{"formula": "ordered Ba0.5Sr0.5TiO3", "sg": "Cm, No. 8", "case": "neutral titanium monovacancy (site 2 of 2), calculated in a cell of 30 atoms", "xc": "revPBE", "total spin magnetic moment of the cell [μ_B]": 4, "maximum local spin moment [μ_B]": 0.688}
{"formula": "Na2ThF6", "sg": "P-62m", "case": "neutral Na vacancy, 27-atom cell", "xc": "r²SCAN+rVV10", "total spin magnetic moment of the cell [μ_B]": 1, "maximum local spin moment [μ_B]": 0.099}
{"formula": "ordered GaAs0.75P0.25", "sg": "P-43m, No. 215", "case": "neutral arsenic monovacancy, calculated in a cell of 32 atoms", "xc": "DFT (LDA)", "remark": "doubtful", "total spin magnetic moment of the cell [μ_B]": 0.000, "maximum local spin moment [μ_B]": 0.000}
{"formula": "ordered ZnGa1.5Al0.5O4", "sg": "R-3m, No. 166", "case": "neutral zinc monovacancy, calculated in a cell of 28 atoms", "xc": "RPBE", "total spin magnetic moment of the cell [μ_B]": 2, "maximum local spin moment [μ_B]": 0.492}
{"formula": "2H-carborundum", "case": "substitutional phosphorus impurity at the silicon site, -0.75% biaxial strain in the (0001) plane, 1/18 doping", "xc": "DFT-PBEsol", "remark": "doubtful: the moment doesn't fit the electron count, so bands are partly filled on this k-mesh", "total spin magnetic moment of the cell [μ_B]": 0.608, "maximum local spin moment [μ_B]": 0.023}
{"formula": "Na3LiI4", "sg": "P-43m", "case": "neutral Cu interstitial, 32-atom cell", "xc": "optB88-vdW", "total spin magnetic moment of the cell [μ_B]": 1, "maximum local spin moment [μ_B]": 0.492}
{"formula": "tetragonal SrTiO3", "sg": "I4/mcm", "case": "In substituting for Ti, 1 in 8", "xc": "vdW-DF", "remark": "doubtful", "total spin magnetic moment of the cell [μ_B]": 0.144, "maximum local spin moment [μ_B]": 0.009}
{"formula": "ordered In0.25Ga0.75Se0.5S0.5", "sg": "P3m1, No. 156", "case": "substitutional lead impurity at the gallium site (next to 1 Ga and 3 Se), 1/12 substitution", "xc": "PBE+D3(BJ)", "remark": "doubtful: the moment doesn't fit the electron count, so bands are partly filled on this k-mesh", "total spin magnetic moment of the cell [μ_B]": 0.556, "maximum local spin moment [μ_B]": 0.111}
{"formula": "β-trisilicon tetranitride", "sg": "P63/m, No. 176", "case": "neutral silicon monovacancy, calculated in a cell of 28 atoms", "xc": "PBE+D3", "total spin magnetic moment of the cell [μ_B]": 3.908, "maximum local spin moment [μ_B]": 0.912}
{"formula": "ordered Hf0.5Ti0.5O2", "sg": "P21, No. 4", "case": "neutral titanium monovacancy, calculated in a cell of 24 atoms", "xc": "DFT-PBEsol", "remark": "doubtful", "total spin magnetic moment of the cell [μ_B]": 4}
{"formula": "defect chalcopyrite cadmium gallium telluride", "case": "neutral cadmium monovacancy, calculated in a cell of 35 atoms", "xc": "DFT-PBEsol", "remark": "doubtful", "total spin magnetic moment of the cell [μ_B]": 0.239, "maximum local spin moment [μ_B]": 0.020}
{"formula": "TiSi3C4", "sg": "P3m1", "case": "neutral Ti interstitial, 32-atom cell", "xc": "DFT-PBEsol", "remark": "doubtful", "total spin magnetic moment of the cell [μ_B]": 0.177, "maximum local spin moment [μ_B]": 0.036}